At the rev-vdW-DF2 level, Os substituting for W in free-standing monolayer 2H-WSe$_{2}$ (remark: not checked against measurements) shows a formation enthalpy of the neutral defect with respect to hcp Os and bcc W of 2.57 eV. According to rev-vdW-DF2, rhenium occupying one molybdenum site in a single layer of 2H-MoS$_{2}$ in vacuum with both in-plane lattice constants expanded by 2% (remark: depends on the cell's size; not checked against measurements) has a formation enthalpy of the neutral defect with respect to hcp Re and bcc Mo of 1.76 eV.